Computed values

crystal & case & method & remark & O K-edge onset energy (σ = 0.25 Mb) [eV] & O K-edge absorption centroid position in the 528–548 eV window [eV] & energy position of peak 1 of 2 in the O K-edge X-ray absorption near-edge structure [eV] & O K-edge XAS peak position (peak 2 of 2) [eV] \\
\hline
am-InGaZnO$_{4}$ & O atom (of a hydroxyl; neighbours Ga at 2.02 Å (which has 6 O), In at 2.23 Å (5 O), In at 2.48 Å (5 O); H at 0.981 Å; 0.98 Å from the defect) at interstitial H (charge +1; as a hydroxyl; nearest metals In at 2.3 Å, Ga at 2.4 Å, In at 2.5 Å, Ga at 2.6 Å and Ga at 2.9 Å), 1 eV broadening applied, energy calibrant: measured ZnO peak & LAK with a full core hole on r2SCAN geometries & such values missed their lab check; a learned potential made the glass & 533.53 & 539.37 & 536.5 & 540.3 \\
am-In$_{2}$O$_{3}$ & O atom (neighbours In at 2.09 Å (which has 6 O), In at 2.15 Å (6 O), In at 2.18 Å (6 O), In at 2.32 Å (6 O)), no defects, quench #2, broadening = 1 eV, energy calibrated to expt. ZnO peak & r2SCAN with a full core hole & such values missed their lab check; a learned potential made the glass & 531.51 & 538.25 & 533.9 & 538.0 \\